DFT results

DFT-r2SCAN predicts that O8Pt5 in F-43m, No. 216 (on the lattice of Ni5O8) has a computed band-gap energy of 0.00 eV.